Calculated properties

Task: estimate the HSE06 result for a Ga vacancy near the interface between SiO2 and GaN(1-100) (interface 1, 6.3 Å into GaN, 4×N coordination) (remark: one site in one model; this method missed its lab check).
Answer: isotropic N-14 hyperfine coupling constant of the atom with the largest spin density, charge state -1 19.1 MHz

Q: What does HSE06 give for an Al vacancy near the interface of SiO2 on the polar faces of Al0.25Ga0.75N (0.6 Å into the Al0.25Ga0.75N from interface 1, the metal face, (0001), of Al0.25Ga0.75N against SiO2, at a site bonded to 3 N + 1 O) (remark: one site in one model; this method missed its lab check)?
A: The isotropic N-14 hyperfine coupling constant of the atom with the largest spin density, charge state +2 is 18.9 MHz.

Task: estimate the HSE06 result for N-on-O substitutional defect near the amorphous Al2O3/amorphous InGaZn4O7 heterointerface (site in the amorphous InGaZn4O7 film, 6.4 Å off interface 1, bonds to 1 gallium, 1 indium and 2 zinc) (remark: one site in one model; this method missed its lab check).
Answer: isotropic N-14 hyperfine coupling constant of the atom with the largest spin density, charge state 0 26.7 MHz